First-principles data

Formula & Space group & System & Method & Result \\
\hline
monoclinic LiSe$_2$ & P2$_1$/c & - & hybrid DFT (HSE06) & average first-shell bond length around the Se site 2.263 Å \\
Ta6Te3S & Amm2 & -3% uniaxial strain along [010] & r2SCAN+D3(BJ) & volume 21.1 A^3/atom \\